cubic Zn<sub>4</sub>B<sub>6</sub>O<sub>13</sub> (No. 217), beryllium atom occupying a boron lattice site
functional: HSE06
remark: further charges may be stable
transition level above valence band (0/-1): 1.06 eV
transition level below conduction band (0/-1): 4.42 eV

monoclinic InGaZnO<sub>4</sub> (No. 10), interstitial fluorine atom next to an aluminum atom occupying a gallium lattice site, an ordered alloy
functional: PBE0
remark: Al_Ga–F_i(+1) can rearrange into a lower defect; Al_Ga–F_i can rearrange into a lower defect
transition level above valence band (+2/+1): 0.43 eV
transition level above valence band (+1/0): 0.79 eV

rhombohedral NaDySe<sub>2</sub> (No. 166), zirconium atom occupying a dysprosium lattice site
functional: DD-RSH-CAM
remark: further charges may be stable; 4f levels left out
transition level above valence band (+1/0): 2.38 eV
transition level below conduction band (+1/0): 0.72 eV
transition level above valence band (0/-1): 3.05 eV
transition level below conduction band (0/-1): 0.05 eV

Y3Au3Sb4 (I-43d), Y on Au's site
functional: r2SCAN with HSE06 band edges
transition level above valence band (+2/+1): 0.44 eV
transition level below conduction band (+2/+1): 0.53 eV
transition level above valence band (+1/0): 0.89 eV
transition level below conduction band (+1/0): 0.08 eV

CuPt-ordered Ga<sub>2</sub>AsP, phosphorus monovacancy
functional: r2SCAN with HSE06 band edges
remark: further charges may be stable
transition level above valence band (+1/0): 0.60 eV
transition level below conduction band (+1/0): 1.25 eV
transition level above valence band (0/-1): 0.70 eV
transition level below conduction band (0/-1): 1.16 eV
transition level above valence band (-1/-3): 1.06 eV
transition level below conduction band (-1/-3): 0.79 eV

α-Si<sub>3</sub>N<sub>4</sub>, scandium atom occupying a silicon lattice site, site 6c at 0.08 0.51 0
functional: HSE06
transition level above valence band (+1/-1): 0.91 eV
transition level below conduction band (+1/-1): 5.23 eV

ZnSc<sub>2</sub>S<sub>4</sub> thiospinel, nitrogen atom occupying a sulfur lattice site
functional: HSE06
transition level above valence band (+1/-1): 0.38 eV
transition level below conduction band (+1/-1): 1.19 eV

wurtzite-derived Mg<sub>2</sub>SbN<sub>3</sub>, antimony-on-nitrogen antisite defect, site 8b at 0.16 0.17 0.39
functional: HSE06
remark: further charges may be stable
transition level above valence band (+4/+3): 0.37 eV
transition level below conduction band (+4/+3): 2.33 eV
transition level above valence band (+3/+2): 0.63 eV
transition level below conduction band (+3/+2): 2.07 eV
transition level above valence band (+2/+1): 1.28 eV
transition level below conduction band (+2/+1): 1.42 eV

sulvanite-type Cu<sub>3</sub>NbTe<sub>4</sub>, tellurium monovacancy
functional: HSE06
transition level above valence band (+1/0): 0.61 eV
transition level below conduction band (+1/0): 0.91 eV
transition level above valence band (0/-1): 1.46 eV
transition level below conduction band (0/-1): 0.06 eV

CaP2O6 (Cc), C on O's site, site 4a at 0.11 0.1 0.54
functional: DD-RSH-CAM
transition level above valence band (-1/-2): 7.24 eV
transition level below conduction band (-1/-2): 3.26 eV

rhombohedral AgBiSe<sub>2</sub>, lead atom occupying a bismuth lattice site
functional: HSE06
transition level above valence band (0/-1): 0.00 eV
transition level below conduction band (0/-1): 0.72 eV

monoclinic Sn(SO<sub>3</sub>)<sub>2</sub> (No. 14), interstitial copper atom
functional: r2SCAN with HSE06 band edges
transition level above valence band (+2/+1): 1.06 eV
transition level below conduction band (+2/+1): 3.32 eV